{"compound": "diamond cubic Si", "system": "substitutional Sb adjacent to substitutional Se, lowest-energy structure taken separately for each charge", "method": "hybrid DFT (HSE06)", "remark": "the pair may not be bound", "CTL (+2/+1) referenced to the valence band edge, cell volume changed hydrostatically by +1.5% [eV]": 0.031}